1. wurtzite gallium(III) nitride (P6$_3$mc), complex formed by beryllium incorporated on the gallium sublattice and silicon incorporated on the gallium sublattice, charge 0, Cs symmetry, local vibrational mode: the 8th highest of 9, in a phonon gap: r²SCAN share of the mode's kinetic energy (on an N 1.76 Å from the defect's Si) 0.03, angle of the motion from the c axis (for the defect's Si) 89 degrees
2. rhombohedral LAO, hydrogen at an interstitial site, charge -1, Ci symmetry, local vibrational mode: the highest of 3: r²SCAN share of the mode's kinetic energy (on the defect's H) 0.99, angle of the motion from the c axis (for the defect's H) 55 degrees
3. 4H-SiC (P63mc), Mg on Si's site next to P on C's site, 4H polytype, charge +1, nearly C3v symmetry, local vibrational mode: the 3rd highest of 3, mostly of atoms other than the defect's Mg, 2-fold degenerate, in a phonon gap: r²SCAN (remark: the ground state's spin is unsure) share of the mode's kinetic energy (on a nearby Si, the lower in share of 2 such) 0.02
4. C (Fd-3m), interstitial C, charge -1, D2 but nearly D2d symmetry, local vibrational mode: the 2nd highest of 2: r²SCAN share of the mode's kinetic energy (on the defect's C) 0.58, share of the mode's kinetic energy (on a C 1.39 Å from the defect's C) 0.21, share of the mode's kinetic energy (on a C 1.40 Å from the defect's C) 0.19, angle of the motion from a ⟨110⟩ direction (for the defect's C) 2 degrees